{"compound": "Fe5Co3NiPd", "space_group": "#8", "method": "r²SCAN", "remark": "doubtful: the cell and its end members may not have kept one structure", "mixing energy relative to Fe5Co3Ni2 and Fe5Co3Pd2 in the C2/m structure [meV per atom]": 18.53}